With GGA-PBEsol, we obtain for Fe2CoAl (No. 123) a formation energy of -0.13 eV/atom.

With GGA-PBE, we obtain for RuNbO4 (No. 65) (+2% biaxial strain in the (001) plane, other dimensions held) a theoretical band gap of 0.00 eV.

With PET-MAD-S 1.6 (machine-learned potential), we obtain for an isolated sheet of C (carbon) (-1% uniaxial strain in its plane, at right angles to a shortest lattice vector) (remark: without LO-TO splitting) a highest zone-center phonon of 1390 cm-1.

With GGA-PBEsol, we obtain for Ta2TiC3 (No. 164) (-1.5% uniaxial strain along [0001]) a mean transverse strain of 0.371 %.

Calculations on HfWCo (No. 69) (-0.75% biaxial strain in the (100) plane) with GGA-PBEsol yield a density of states within about 0.2 eV of the Fermi level of 0.814 states/eV per atom, an energy relative to the unstrained cell of 2.305 meV/atom and a mean in-plane stress, positive in tension of -3.130 GPa.

With r²SCAN, we obtain for ordered Si0.5Sn0.5 (No. 186) (started as P63mc (form 2)) (remark: doubtful: it includes the strain energy of another functional's geometry) a formation energy of 0.16 eV/atom.

Calculations on ordered In2S1.5Te1.5 (No. 71) (at 2 GPa) with LDA yield a volume of 23.8 Å³/atom.

With MACE-MPA-0 (machine-learned potential), we obtain for NiVAs2 (No. 31) a bulk modulus of 110 GPa.